First-principles data

formula, case, functional, remark, C_Q(²H) [MHz], quadrupole asymmetry parameter η
amorphous InGaZnO4 cooled from the melt at 3 K/ps, "H atom (of a hydroxyl; nearest O at 0.972 and 2.03 Å; its O has Zn at 1.97 Å (which has 4 O), Zn at 1.99 Å (5 O)) at interstitial H (charge +1; as a hydroxyl; nearest metals Zn at 2.4 Å, Zn at 2.5 Å, In at 2.7 Å, Ga at 2.7 Å and Zn at 2.8 Å)", HSE06 on r²SCAN geometries, "such values missed their lab check, which had only other elements; a learned potential made the glass; includes a lasting rearrangement of the glass", 0.275, 0.08